Calculated properties

crystal	space group	system	functional	remark	result
NiAl	-	(110) film, about 12 Å thick	DFT-LDA	-	density of states within about 0.2 eV of the Fermi level 0.471 states/eV per atom
TiPdGe	P-62m	(10-10) surface, 7.6 Å film	r2SCAN meta-GGA	doubtful	density of states within about 0.2 eV of the Fermi level 0.529 states/eV per atom
hexagonal close-packed Al	-	-	PW91	-	density of states within about 0.2 eV of the Fermi level 0.405 states/eV per atom; mean Fermi velocity 15.24 10⁵ m/s
FeSe	P4/nmm	-	DFT-LDA	doubtful	density of states within about 0.2 eV of the Fermi level 0.744 states/eV per atom; mean Fermi velocity 2.513 10⁵ m/s
PdAu	P2/m	(001) surface, 18.4 Å film	DFT (PBE)	doubtful	density of states within about 0.2 eV of the Fermi level 0.730 states/eV per atom
MoPt2	-	(001) slab, about 12 Å thick	DFT (PBEsol)	-	density of states within about 0.2 eV of the Fermi level 0.848 states/eV per atom
Ag3Al4	C2/m	-	WC	-	density of states within about 0.2 eV of the Fermi level 0.304 states/eV per atom
NaCl-type YAs	-	(001) surface plane, 17.2 Å film	DFT (PBEsol)	-	density of states within about 0.2 eV of the Fermi level 0.109 states/eV per atom
Li3In	I4/mmm	-	vdW-DF-cx	-	density of states within about 0.2 eV of the Fermi level 0.390 states/eV per atom; mean Fermi velocity 7.777 10⁵ m/s
TaNbN2	P-6m2	(11-20) surface, 5.9 Å film	DFT (PBE)	-	density of states within about 0.2 eV of the Fermi level 0.635 states/eV per atom
Zr4PtZn	C2/m	(100) surface, 21.7 Å film	DFT-LDA	-	density of states within about 0.2 eV of the Fermi level 1.038 states/eV per atom
RuNiSi	P-62m	(10-10) surface, 11.5 Å film	DFT (PBEsol)	-	density of states within about 0.2 eV of the Fermi level 1.011 states/eV per atom